{"compound": "PbSn3S4", "space_group": "#166", "system": "at 6 GPa", "method": "DFT-LDA", "average volume per atom [Å³ per atom]": 21.9}
{"compound": "51R-SiC", "space_group": "R3m", "experiment": "a = 3.073, c = 128.17 Å (51R), density = 3.218 g/cm³ (51R, 300 K)", "method": "DFT (PBEsol)", "cell length a [angstrom]": 3.081, "cell length c [angstrom]": 128.5, "mass density [g cm⁻³]": 3.216, "mean nearest-neighbor separation [angstrom]": 1.886, "shortest interatomic distance involving Si [angstrom]": 1.885}
{"compound": "B4Sb2AsP", "space_group": "#111", "method": "DFT (PBE)", "C13 [GPa]": 62.46, "C33 [GPa]": 235.2, "C44 [GPa]": 120.3, "Poisson's ratio from the Hill-averaged bulk and shear moduli": 0.159, "calculated Vickers hardness (empirical relation) [GPa]": 15.72, "longitudinal sound speed in the polycrystalline material [km/s]": 6.975}
{"compound": "In6AlSb5As2", "space_group": "R3m", "method": "PET-OMat-S (machine-learned potential)", "minimum optical phonon frequency ω_min at the Γ point (imaginary modes negative) [1/cm]": 19.40}
{"compound": "WMo2S4TeSe", "system": "sheet", "method": "PBE0@PBE", "remark": "doubtful", "ionization potential [eV]": 5.78}
{"compound": "Rb2CuSbCl6", "space_group": "#164", "method": "PBE+D3", "computed energy gap [eV]": 1.74}
{"compound": "Pb2HfTiO6", "space_group": "P4mm", "system": "+1.6% biaxial strain in the (001) plane", "method": "DFT (PBE)", "remark": "doubtful", "electron effective mass m* [mₑ]": 0.89}
{"compound": "AuHO2", "system": "2D form, +1.5% uniaxial strain along a shortest lattice vector", "method": "PBE0@PBE", "computed direct gap Eg,dir [eV]": 4.070}
{"compound": "Cs2SnPbCl3Br3", "space_group": "#6", "system": "at 1.5 GPa", "method": "HSE06@PBE", "computed direct gap Eg,dir [eV]": 1.717}
{"compound": "FeCo3", "space_group": "#65", "system": "+2.25% uniaxial strain along [001]", "method": "DFT (PBEsol)", "average volume per atom [Å³ per atom]": 10.8}
{"compound": "LiLaSn2O6", "space_group": "#225", "method": "DFT (PBE)", "mass density [g cm⁻³]": 5.936, "mean nearest-neighbor separation [angstrom]": 2.199, "cell length a [angstrom]": 8.124, "average distance from the Li site to its 12 nearest neighbors [angstrom]": 2.872}
{"compound": "δ-gallium monoselenide", "space_group": "#186", "system": "+3% biaxial strain in the (0001) plane", "experiment": "unstrained GaSe (hexagonal, c = 32.0 A polytype, P63mc): a = 3.755, c = 31.99 Å; unstrained GaSe (phase not stated): density = 5.03 g/cm³ (298 K)", "method": "PBE+D3(BJ)", "cell length a [angstrom]": 3.892, "cell length c [angstrom]": 31.23, "mass density [g cm⁻³]": 4.821, "mean nearest-neighbor separation [angstrom]": 2.485, "shortest Ga–X distance (X in the first shell) [angstrom]": 2.456, "longest Ga bond length in the first coordination shell [angstrom]": 2.515}
{"compound": "LiSnTeSe", "space_group": "R3m", "method": "DFT (PBE)", "mass density [g cm⁻³]": 5.468, "mean nearest-neighbor separation [angstrom]": 2.862, "cell length a [angstrom]": 4.132, "cell length c [angstrom]": 20.47, "average distance from the Li site to its 6 nearest neighbors [angstrom]": 2.892}
{"compound": "InGaNAs", "space_group": "#160", "system": "-3% uniaxial strain along [11-20]", "method": "DFT (PBEsol)", "electronic DOS in a window of about ±0.2 eV centered on the Fermi energy [states/eV per atom]": 0.329, "energy relative to the unstrained structure [meV/atom]": 3.189, "tension-positive uniaxial stress [GPa]": -1.627}
{"compound": "TiVSi2", "space_group": "#25", "system": "-1.2% biaxial strain in the (010) plane", "method": "r2SCAN meta-GGA", "cell length a [angstrom]": 3.398, "lattice constant b [angstrom]": 7.571, "cell length c [angstrom]": 8.370, "mass density [g cm⁻³]": 4.781, "mean nearest-neighbor separation [angstrom]": 2.530, "shortest V–X distance (X in the first shell) [angstrom]": 2.499}
{"compound": "MnFeCoNi", "space_group": "#25", "system": "+1.6% uniaxial strain along [100]", "method": "DFT (PBEsol)", "longest Fe bond length in the first coordination shell [angstrom]": 2.514, "avg. transverse strain εT [%]": -0.339}
{"compound": "Cd2Sn2S3Te", "space_group": "Pmmm", "system": "at 2 GPa", "method": "DFT (PBE)", "computed energy gap [eV]": 0.00}
{"compound": "Ba2NbSnO6", "space_group": "P4/mmm", "system": "at 10 GPa", "method": "r2SCAN meta-GGA", "average volume per atom [Å³ per atom]": 13.3}
{"compound": "TiWS3Se", "space_group": "P3m1", "system": "+1.5% biaxial strain in the (0001) plane", "method": "PBE+D3(BJ)", "remark": "doubtful", "electronic DOS in a window of about ±0.2 eV centered on the Fermi energy [states/eV per atom]": 0.290}
{"compound": "ordered Ge0.25Si0.75O2", "space_group": "#65", "system": "-1.6% biaxial strain in the (001) plane", "method": "DFT (PBEsol)", "longest Si bond length in the first coordination shell [angstrom]": 1.807, "out-of-plane strain normal to (001) [%]": 0.928}
{"compound": "matlockite (PbFCl)", "system": "at 4 GPa", "experiment": "PbFCl (matlockite, P4/nmm) at ambient pressure: a = 4.106, c = 7.23 Å (299 K, X-ray diffraction), density = 7.12 g/cm³ (measured specific gravity)", "method": "DFT (PBEsol)", "cell length a [angstrom]": 3.994, "cell length c [angstrom]": 7.021, "mass density [g cm⁻³]": 7.759, "mean nearest-neighbor separation [angstrom]": 2.659, "shortest Cl–X distance (X in the first shell) [angstrom]": 3.000, "longest Cl bond length in the first coordination shell [angstrom]": 3.478}
{"compound": "hexagonal yttrium disilicide", "system": "+1% biaxial strain in the (0001) plane", "method": "DFT-LDA", "minimum optical phonon frequency ω_min at the Γ point (imaginary modes negative) [1/cm]": 134.8}
{"compound": "CuAu-ordered GaP0.5As0.5", "system": "-2% biaxial strain in the (001) plane", "method": "DFT (PBEsol)", "energy relative to the unstrained structure [meV/atom]": 7.382, "average in-plane stress (tensile positive) [GPa]": -2.738}
{"compound": "GaSBr", "space_group": "#59", "system": "-3.6% uniaxial strain along [010]", "method": "PBE+D3(BJ)", "remark": "doubtful", "total (electronic + ionic) dielectric constant": 17.8}